DFT results

the CoNi(100) surface (Pnma) (thickness t = 8.5 Å) was studied in HSE03, where its net magnetic moment equals 1.38 μB/atom.
the NaMg₂AlSe₄(100) surface (I4̄2m) (thickness t = 6.3 Å) was studied in SOGGA, where its electron affinity equals 3.72 eV.